Computed values

* CdZn2Se3, neutral Zn-on-Cd antisite in a sheet, 36-atom cell: r²SCAN computed widest gap near the Fermi level 2.487 eV, computed gap between filled and empty levels 2.487 eV
* Ta2S3 [P6_322]: PBEsol density of states within about 0.4 eV of the Fermi level 0.437 states/eV per atom
* Hf2S3Se [Pm], neutral S interstitial, 24-atom cell, from the pure elements: rVV10 formation energy 1.32 eV
* Co5Ni3Si4 [Pm], Ge atom occupying a Si lattice site (GeSi) (site 4 of 4), 1 in every 8 substituted: r²SCAN substitution energy 1.02 eV
* Mg3TiRh4 (11-20) [R-3m], 10.9 Å thin film: HSE06 computed band gap 0.00 eV
* CaCu8As4 [I4/m], neutral Cu interstitial, 26-atom cell: r²SCAN density of states within about 0.4 eV of the Fermi level 0.262 states/eV per atom
* Mg3CuAl3Ge2 (10-10) [P-62m], 11.6 Å thin film: LDA (remark: doubtful: it includes the strain energy of another functional's geometry) surface energy 0.94 J/m2
* NpCuPO (100) [P4/nmm], 5.6 Å thin film: SevenNet-0 (machine-learned potential) surface energy 1.17 J/m2
* NaCrSe2 [R3m], (11-20) surface, 3.7 Å film: rMS-RPBEl (remark: doubtful: it includes the strain energy of another functional's geometry) surface energy 0.37 J/m2
* Tl2MnCl2Br4 [I4/mmm]: r2SCAN+rVV10 computed band gap 0.55 eV
* WTi2VC4, (11-20)-cut slab, approx. thickness 8 Å, Nb instead of the outermost Ti: PBEsol work function 4.24 eV
* SnGe6Si [P3m1], Bi atom occupying a Ge lattice site (BiGe) (site 8 of 12), 1 in every 36 substituted: LDA computed gap between filled and empty levels 0.000 eV
* MgScNi [P31m]: LDA density of states within about 0.4 eV of the Fermi level 0.853 states/eV per atom
* FePdPt3 [P-1]: PBEsol density of states within about 0.4 eV of the Fermi level 0.998 states/eV per atom, spin polarisation near the Fermi level -16.07 %, largest spin moment on one atom 3.125 μB
* HfZr2NbN4 [P2/m], C atom occupying a N lattice site (CN) (next to 2 Hf, 1 Nb and 3 Zr), 1 in every 16 substituted: PBEsol substitution energy 1.58 eV
* AsSe2 [C2/m], two-dimensional crystal, 3 ML: optB88-vdW ionization energy 4.93 eV